{"compound": "CaIr2GaSi", "space_group": "P4/nmm", "system": "(100) surface, 4.1 Å film", "method": "r²SCAN+SOC", "remark": "doubtful", "electronic density of states near the Fermi level (within about 0.2 eV) [states/eV per atom]": 0.512}
{"compound": "V2S3 (11-20)", "space_group": "R-3c", "system": "11.2 Å thin film", "method": "PBEsol", "remark": "doubtful", "electronic density of states near the Fermi level (within about 0.2 eV) [states/eV per atom]": 0.747, "degree of spin polarisation around EF [%]": -4.94, "largest on-site spin moment [μB]": 0.802}
{"compound": "Au3Cu (11-20)", "space_group": "R-3m", "system": "7.1 Å thin film", "method": "r2SCAN", "electronic density of states near the Fermi level (within about 0.2 eV) [states/eV per atom]": 0.270}
{"compound": "Cu2SnTe3 (010)", "space_group": "Imm2", "system": "19.3 Å thin film", "method": "r²SCAN+SOC", "electronic density of states near the Fermi level (within about 0.2 eV) [states/eV per atom]": 0.084}
{"compound": "Pt3AgGa2", "space_group": "P4/mmm", "method": "r2SCAN", "electronic density of states near the Fermi level (within about 0.2 eV) [states/eV per atom]": 0.337}
{"compound": "Ti2Pd2Ag (100)", "space_group": "P4/mbm", "system": "3.7 Å thin film", "method": "PBEsol", "electronic density of states near the Fermi level (within about 0.2 eV) [states/eV per atom]": 1.481}
{"compound": "ZrPtZn2 (110)", "space_group": "F-43m", "system": "6.7 Å thin film", "method": "r²SCAN+SOC", "electronic density of states near the Fermi level (within about 0.2 eV) [states/eV per atom]": 0.712}
{"compound": "Pd2Sn4Sb", "space_group": "R-3m", "method": "r²SCAN+SOC", "electronic density of states near the Fermi level (within about 0.2 eV) [states/eV per atom]": 0.485}
{"compound": "V4W5 (010)", "space_group": "C2/m", "system": "6.5 Å thin film", "method": "HSE06", "electronic density of states near the Fermi level (within about 0.2 eV) [states/eV per atom]": 0.822}
{"compound": "MgY3Pd2CuAl2 (010)", "space_group": "Amm2", "system": "6.2 Å thin film", "method": "vdW-DF-C09", "electronic density of states near the Fermi level (within about 0.2 eV) [states/eV per atom]": 0.749}
{"compound": "Sr2Ti2As2OF2", "space_group": "I4/mmm", "method": "LDA", "electronic density of states near the Fermi level (within about 0.2 eV) [states/eV per atom]": 0.428}
{"compound": "La3Ni3Ge2 (110)", "space_group": "Cmcm", "system": "7.8 Å thin film", "method": "HISS", "electronic density of states near the Fermi level (within about 0.2 eV) [states/eV per atom]": 0.411}
{"compound": "Au8AgZn6", "system": "(0001)-oriented film, slab thickness of about 11 Å, surface indexed in the ordered cell", "method": "r2SCAN", "electronic density of states near the Fermi level (within about 0.2 eV) [states/eV per atom]": 0.287}
{"compound": "TaAu5", "space_group": "C2/m", "system": "(110) surface, 11.1 Å film", "method": "SCAN+rVV10", "electronic density of states near the Fermi level (within about 0.2 eV) [states/eV per atom]": 0.470}
{"compound": "Ir4Zn5", "system": "(110)-oriented film, ≈11-Å-thick layer, film plane {100} in the underlying cubic frame, outermost Zn exchanged for Ga", "method": "PBEsol", "electronic density of states near the Fermi level (within about 0.2 eV) [states/eV per atom]": 0.687}
{"compound": "Y3ScAl4 (110)", "space_group": "P4/mmm", "system": "12.4 Å thin film", "method": "HSE06", "electronic density of states near the Fermi level (within about 0.2 eV) [states/eV per atom]": 0.376}
{"compound": "Au2Pd3Sn2 (001)", "space_group": "C2/m", "system": "6.5 Å thin film", "method": "r²SCAN+SOC", "electronic density of states near the Fermi level (within about 0.2 eV) [states/eV per atom]": 0.429}
{"compound": "Sc5HfN6 (010)", "space_group": "C2/m", "system": "4.7 Å thin film", "method": "HSE03", "electronic density of states near the Fermi level (within about 0.2 eV) [states/eV per atom]": 0.188}
{"compound": "Y2Fe3Al", "space_group": "P63/mmc", "system": "(10-10) surface, 4.5 Å film", "method": "PBEsol+SOC", "electronic density of states near the Fermi level (within about 0.2 eV) [states/eV per atom]": 1.078, "largest on-site spin moment [μB]": 2.429, "maximum absolute m_orb over all atomic sites [μB]": 0.074}
{"compound": "Zr6MoRh (100)", "space_group": "I4/mmm", "system": "7.0 Å thin film", "method": "PBEsol", "electronic density of states near the Fermi level (within about 0.2 eV) [states/eV per atom]": 0.949}
{"compound": "Mo2CoNi2Si4 (10-10)", "space_group": "P-3m1", "system": "9.8 Å thin film", "method": "SG4", "electronic density of states near the Fermi level (within about 0.2 eV) [states/eV per atom]": 0.713}
{"compound": "ThPt2 (001)", "space_group": "I4/mmm", "system": "21.5 Å thin film", "method": "r2SCAN", "electronic density of states near the Fermi level (within about 0.2 eV) [states/eV per atom]": 0.307}
{"compound": "Ti5MoZn4", "space_group": "P4/mmm", "system": "(110) surface, 4.5 Å film", "method": "HSE06", "electronic density of states near the Fermi level (within about 0.2 eV) [states/eV per atom]": 0.553}
{"compound": "Zr3Se2 (100)", "space_group": "I4/mmm", "system": "3.7 Å thin film", "method": "r²SCAN+SOC", "electronic density of states near the Fermi level (within about 0.2 eV) [states/eV per atom]": 1.561}